formula & space group & case & functional & remark & net spin moment of the cell [μB] & largest spin moment on one atom [μB] \\
\hline
orthorhombic GeSi$_{3}$O$_{8}$ & Cmmm, #65 & antimony atom occupying a silicon lattice site (site 1 of 2), sublattice concentration 1/6 & revTPSS & doubtful & 0.250 & 0.080 \\
rhombohedral Al$_{3}$GaO$_{6}$ & R3, #146 & cadmium atom occupying a gallium lattice site, sublattice concentration 1/4 & DFT-PBEsol & - & 1 & 0.107 \\
orthorhombic AlBN$_{2}$ & Pmc2$_{1}$, #26 & silicon atom occupying a boron lattice site, sublattice concentration 1/16 & DFT-PBEsol & - & 1 & 0.072 \\
rock-salt strontium monoxide & - & silver atom occupying a strontium lattice site, 25% Ag substitution & DFT (LDA) & doubtful & 0.092 & 0.028 \\